At the HSE12+SOC level, Hf2TaV3N6 (space group R32) shows a computed band gap of 0.00 eV.
At the GW (G₀W₀@r²SCAN) level, monoclinic ScHOSe (space group P21/m, #11) (using the YHOSe cell parameters) shows a computed band gap of 3.15 eV.
At the HISS level, tetragonal IrNiPb4 (space group P4/mmm, #123) shows a computed band gap of 0.00 eV.
According to r2SCAN, Ca2BeN2 (space group I4/mmm) has a computed band gap of 1.45 eV.
At the HSE06 level, monoclinic La3CuO6 (space group P2/m, #10) shows a computed band gap of 2.28 eV.
According to HSE06, rhombohedral Ge3Si11 (space group R3m, #160) (+1.6% strain applied along the [1-100] axis) has a computed band gap of 1.00 eV.
According to HSE06, cubic La2InGe (space group Fm-3m, #225) has a computed band gap of 0.00 eV.
At the r²SCAN+rVV10 level, rhombohedral ordered Hg0.2Zn0.8S0.4Se0.6 (space group R3m, #160) shows a computed band gap of 1.23 eV.